## gaseous AlCl2(NEtMe), name: dichloro(ethylmethylamido)aluminium
PBE0-D3(BJ)//ωB97X-D3(BJ) results
remark: not checked against measurements
adiabatic ionization energy: 8.11 eV
adiabatic electron affinity: 0.80 eV
anion vertical detachment energy: 1.89 eV

## amorphous In-Ga-Zn-O (In:Ga:Zn = 1:1:2), O atom (bonded to 2 In, 1 Ga and 1 Zn; 3.87 Å from the defect) at an O vacancy holding one H (charge +1; as H on metal; the missing O was bonded to 3 In and 1 Zn; nearest metals Zn at 1.9 Å, In at 2.2 Å, In at 2.3 Å, In at 2.7 Å and Zn at 3.6 Å)
r2SCAN results
remark: not checked against measurements; a learned potential made the glass; includes a lasting rearrangement of the glass; without the cell's charged background, about 0.2 eV higher per unit of positive charge; with the core hole its sign may differ
initial-state O 1s binding-energy shift (relative to its element's mean in the defect-free film): 0.24 eV
initial-state O 1s binding-energy shift (relative to the same atom without the defect): 0.05 eV